Task: estimate the optB88-vdW//rev-vdW-DF2 result for the reaction Mo(CH3C(O)CC(CH3)O)(acac)* → Mo(acac)* + CH3C(O)CC(CH3)O* on Mo(110) precovered with 11.4 O per nm² (1.75 nm² cell, acac: acetylacetonate) (remark: the same calculation in rev-vdW-DF2 missed its lab check on clean surfaces' barriers; the layer has a lower arrangement that the search missed; the layer rearranges into a higher form than its reference, and a lower one may exist; the barrier may be too low, as DFT didn't follow the whole path; the clean surface was searched harder than the layer; the clean surface's cell may differ in width).
Answer: ETS(covered) − ETS(clean), both relative to the gas phase 3.31 eV

Task: estimate the RPBE//rev-vdW-DF2 result for the reaction Ru(C2H5)Cp(CO)2* → Ru(C2H4)Cp(CO)2* + H* on Ru(10-15) precovered with 1.8 (Cp) per nm² (slab cell with a surface area of 1.69 nm²) (remark: the barrier may be far too high, as the path may not begin at the reactant's lowest pose; it binds differently on the clean surface).
Answer: ETS(covered) − ETS(clean), both relative to the gas phase 0.27 eV

Task: estimate the r²SCAN+rVV10//rev-vdW-DF2 result for the reaction Ir(MeCp)(cod)* → Ir(cyclo[CCH2CH2CHCHCH2CH2CH])(MeCp)* + H* on Ir(211) precovered with 7.7 NH per nm² (1.82 nm² cell, cod: 1,5-cyclooctadiene) (remark: the same calculation in rev-vdW-DF2 missed its lab check on clean surfaces' barriers; DFT didn't follow the whole path; it binds differently on the clean surface).
Answer: ETS(covered) − ETS(clean), both relative to the gas phase 3.90 eV